DFT results

HSE06 run on zinc blende Si0.5Ge0.5, missing Ge atom, an ordered alloy, net spin 1 μB at charge -1 and 2 μB at charge -2 (remark: the same atoms are lower as another defect; the spin is unsure) finished: mass-weighted displacement ΔQ between charge states -1 and -2 = 3.28 amu^½ Å, largest atomic displacement between the -1 and -2 charge states = 0.19 Å